We ran PBEsol on a neutral Y-on-La antisite in LaYCo2 (Amm2) (28-atom cell) and found that its electronic DOS in a window of about ±0.4 eV centered on the Fermi energy is 1.187 states/eV per atom.
When a neutral vacant Zn site (site 3 of 3) in tetragonal Sr$_2$Zn$_4$AlGe$_3$ (#115) (30-atom supercell, referenced to the pure elements) is calculated with PBEsol, the E$_f$ is 0.73 eV.
When a neutral vacant Ni site in orthorhombic YNiCu (#51) (simulation box of 24 atoms) is calculated with r²SCAN, the electronic DOS in a window of about ±0.4 eV centered on the Fermi energy is 0.640 states/eV per atom.
We ran MS1 on neutral antisite Ru on the Mg sublattice in cubic MgRuIrSn (#216) (32-atom supercell, referenced to the pure elements) (remark: doubtful: it includes the strain energy of another functional's geometry) and found that its E$_f$ is 1.98 eV.
When La6InGe2 (P-62m) is calculated with PBEsol, the formation energy per atom is -0.56 eV per atom.
We ran PBEsol on elpasolite K$_2$LiAlH$_6$ and found that its volume per atom is 11.5 A^3/atom.
We ran PBEsol+SOC on In-site Si in monoclinic indium niobate (InNbO$_4$) (#13) (site fraction 1/4) (remark: doubtful: the moment doesn't fit the electron count, so bands are partly filled on this k-mesh) and found that its total spin moment per cell is 0.717 Bohr magnetons, its maximum site-projected spin moment is 0.337 Bohr magnetons and its maximum absolute local orbital moment is 0.007 Bohr magnetons.
We ran r²SCAN+SOC on the (10-10) surface of Pd2Sn (P-62m) (19.2 Å film) and found that its calculated E$_g$ is 0.00 eV. Experimentally, bulk Pd2Sn (C37, Pnma) has a band gap of 0 eV (a metal, no gap).
We ran PBEsol on cubic MgIr$_2$In (#225) and found that its electronic DOS in a window of about ±0.4 eV centered on the Fermi energy is 0.376 states/eV per atom.
When Ag5Cu2 (I4/mmm) is calculated with r²SCAN+D3(BJ)-ATM, the electronic DOS in a window of about ±0.4 eV centered on the Fermi energy is 0.268 states/eV per atom.
We ran PBEsol on HfSrB₂C₂ (P3̄m1) (remark: without LO-TO splitting) and found that its top zone-centre optical mode is 870 cm⁻¹.
We ran SOGGA on a (0001)-oriented film of Ni$_2$Sn$_3$ (~11 Å thick, outermost Ni replaced by Au) and found that its electronic DOS in a window of about ±0.2 eV centered on the Fermi energy is 0.598 states/eV per atom.
We ran LDA on a (11$\bar{2}$0)-oriented film of lead telluride (PbTe) (~11 Å thick, outermost Pb replaced by Hg) and found that its calculated minimum direct band gap is 0.586 eV.
We ran PBEsol on orthorhombic Ga$_6$N$_3$P$_2$As (#21) and found that its bulk modulus K is 118 GPa.
We ran HISS on the (001) face of monoclinic RbHgSbSe$_3$ (#14) (12.6 Å thick film) and found that its calculated minimum direct band gap is 2.275 eV.
We ran r²SCAN on Sn substituting for In (site 2 of 4) in In4AlP2As3 (Cm) (1 in 12) and found that its lattice parameter a is 7.311 Å, its unit-cell parameter b is 4.218 Å, its lattice parameter c is 17.35 Å, its average distance from the dopant site to its 4 nearest neighbors is 2.651 Å and its ΔV$_{atom}$/V$_{atom}$ is 1.128 %.
When the (100) face of orthorhombic La$_5$AuSn$_2$ (#55) (12.1 Å thick film) is calculated with HSE06, the electronic DOS in a window of about ±0.2 eV centered on the Fermi energy is 0.603 states/eV per atom.
We ran r²SCAN on a (10$\bar{1}$1)-oriented film of CoNi$_2$Al$_2$ (≈9-Å-thick layer, indices in the ordered crystal's lattice basis) (remark: doubtful) and found that its spin polarization near the Fermi level is -35.20 %.
When the (100) surface of Zn6S5Te (C2) (5.8 Å film) is calculated with r²SCAN+D3(BJ)-ATM, the ionization energy is 5.77 eV.
When Y-site W in tetragonal yttrium dicarbide (#139) (site fraction 1/16) is calculated with PET-MAD-S 1.6 (machine-learned potential), the substitution energy E$_{sub}$ is 4.69 eV.
When the (100) face of tetragonal CeTiGe (#129) (4.0 Å thick film) is calculated with PBEsol, the work function φ is 2.98 eV.
When rhombohedral Zn$_5$Se$_3$Te$_2$ (#160) is calculated with BLYP, the calculated minimum direct band gap is 0.395 eV.
We ran HSE06 on the (100) face of tetragonal AgZn$_2$GaO$_4$ (#121) (12.0 Å thick film) and found that its E$_{vac}$ − E$_{CBM}$ is 5.84 eV.
We ran HSE06 on the (110) face of tetragonal Ti$_3$TaRu$_2$ (#123) (8.6 Å thick film) (remark: doubtful: it includes the strain energy of another functional's geometry) and found that its γ$_{surf}$ is 2.62 J/m2.